LaPt2GeSb (space group P2_1/m) was studied in r²SCAN, where its average imaginary part of the interband relative permittivity (800–2500 nm) equals 23.

Rb2HgNp3S8 (space group R3m) was studied in r2SCAN+rVV10 shifted to the HSE06 gap, where its theoretical absorption edge offset above Eg equals 0.15 eV, its absorption threshold for vertical transitions at α = 10 μm⁻¹ equals 2.85 eV, its direct optical absorption coefficient α at λ = 589 nm equals 0.00 per μm and its photovoltaic efficiency limit of a 0.5 μm film from direct optical transitions equals 13.2 %.

Within r2SCAN+rVV10, Mg3MnTe4 (space group Pmn21) is found to have an E above hull of 14 meV/atom, a cohesive energy of the solid of 3.27 eV per atom, a ρ of 4.03 g cm⁻³ and an E_form (SOC) of -0.890 eV per atom.

CsBi2Br7 (space group P-1) was studied in r2SCAN+rVV10, where its average electron effective mass equals 1.60 m0.

Within r²SCAN, Sr2ScRuO6 (space group C2/m) is found to have a hydrostatic pressure coefficient of the energy gap of -7.2 meV/GPa, a theoretical slope of Eg versus the natural logarithm of volume of 1.18 eV, a theoretical volume deformation potential of the minimum direct band gap of 0.75 eV, a logarithmic volume derivative of the magnetic moment of 0.15 and a modulus of hydrostatic compression of 165 GPa.

Within r2SCAN+rVV10, CsPaCl5 (space group C2/c) is found to have an E above hull of 69 meV/atom, a cohesive energy of the solid of 4.34 eV per atom, a ρ of 3.95 g cm⁻³ and an E_form (SOC) of -2.313 eV per atom.

Within r²SCAN, C6H9N2O5P (space group Cc) is found to have a r²SCAN energy gap without spin-orbit interaction of 3.36 eV.

Within r²SCAN, Mo2As3 (space group C2/m) is found to have a Mo 4d projected DOS at the Fermi level (states/eV per Mo atom) of 0.58, an As 4s projected DOS at the Fermi level (states/eV per As atom) of 0.015 and an As 4p projected DOS at the Fermi level (states/eV per As atom) of 0.18.

Within r2SCAN+U, Li3MnF5 (space group P-1) is found to have an electron effective mass mn* (density of states) of 0.56 m0, a NC (300 K) of 1.1e+19 cm^-3, a spacing of the two lowest conduction bands in the spin channel of the CBM of 0.58 eV, a spin splitting between the conduction band edges of 0.04 eV, a mh* (DOS) of 15 m0 and a valence band effective density of states Nv at 300 K of 1.5e+21 cm^-3.

Mg2Au8Al (space group Immm) was studied in r²SCAN, where its σ_abs/V for a small spherical nanoparticle in water at λ = 400–700 nm equals 19 μm²/μm³ and its σ_abs/V for a small spherical nanoparticle in water at λ = 700–1350 nm equals 2.6 μm²/μm³.

TaCoP2 (space group Pnma) was studied in r²SCAN, where its DOS(EF) (with SOC) equals 0.43 per eV per atom and its SOC-corrected cohesive energy equals 5.45 eV per atom.

Sc5ZrPd4 (space group P4/mmm) was studied in r²SCAN, where its resistivity–mean free path product along the worst axis equals 21.5 ×10⁻¹⁶ Ω m².